Compound, System, Functional, Remark, Average ion-clamped dielectric constant ε∞
polar orthorhombic (Pca21) Hf0.25Zr0.75O2 with Y on 6.25% of the cation sites and compensating vacancies on 1.56% of the O sites, "stress-free, one quasi-random Zr23Hf7Y2O63 cell", LDA, not checked against measurements, 5.33